With rev-vdW-DF2, we obtain for the transition state for diffusion of O into the Si-terminated CoSi2(111) surface (the most weakly bound atom of an adsorbed layer of 4.0 O atoms/nm² (2 per cell), with the others left on the surface, between its most stable site up to 2.58 Å deep and that 2.58 to 5.16 Å deep) a nearest O–Si separation of 1.70 angstrom.